DFT results

DFT-r2SCAN run on Ru at the Σ3 (111)[1-10] STGB of Mo (bcc), taking the place of molybdenum atoms, 1.45 solute atoms per square nanometre finished: shortest Ru-Mo distance = 2.44 Å, Bader charge of the Ru solute = -1.03 e, expansion normal to the boundary, relative to the clean one = -0.01 Å